Simulation summary

Compound; Case; Method; Remark; Additional s electron count in the atom's sphere compared with its defect-free value
amorphous InGaZnO4 of low density (5.53 g/cm³); "In atom (with a share of the trapped electrons; neighbours O at 2.07, 2.15, 2.25 and 2.50 Å; nearest metal In at 2.86 Å; 2.55 Å from the defect) at interstitial H (charge -1; as a hydroxyl; nearest metals Zn at 2.5 Å, Zn at 2.5 Å, In at 2.6 Å, Ga at 2.7 Å and Ga at 2.9 Å)"; r2SCAN; "a learned potential made the glass; metals trap two of the electrons, and in HSE06 such forms are almost never as stable as charge +1"; 0.11